We ran PBEsol on Ta2Nb2Pt (Cm) (+3.6% uniaxial strain along [010], other dimensions held) and found that its density of states within about 0.2 eV of the Fermi level is 0.818 states/eV per atom, its energy relative to the unstrained cell is 19.40 meV/atom and its uniaxial stress, positive in tension is 9.600 GPa.
When Ti3Cu2Pd (P4/mmm) is calculated with r2SCAN-L, the density of states within about 0.2 eV of the Fermi level is 1.360 states/eV per atom.